Computed values

güggenite (MgCu2O3), aluminum replacing magnesium (Al_Mg), substitution level 1/8
functional: r2SCAN
substitution energy: -1.00 eV

TaPd (space group P4/nmm), tungsten replacing tantalum (W_Ta), substitution level 1/16
functional: HSE06
substitution energy: 1.44 eV

τ-MnAl (space group P4/mmm), tantalum replacing manganese (Ta_Mn), substitution level 1/16
functional: r2SCAN
substitution energy: 0.63 eV

L12 TaCo3 (space group Pm-3m), strontium replacing tantalum (Sr_Ta), substitution level 1/8
functional: PET-OMat-S (machine-learned potential)
substitution energy: 4.85 eV